HSE06 ΔSCF on r2SCAN+rVV10 geometries gives a Si atom (in C3H9Si; bonded to 3 C, and to O of the surface) of the adsorbed product of the step O-H* + SiMe3(NMe2) → O-SiMe3* + HNMe2 on hydroxylated rutile SnO2(110), with 4.7 terminal OH and 4.7 bridging OH per nm² (coverage 0.78 per nm²) (remark: not checked against measurements; the product may have lower forms) a binding-energy shift ΔE_B of the Si 2p3/2 level from that of Si bound to N and 3 C in gaseous (CH3)3SiN(CH3)2 of -0.34 eV.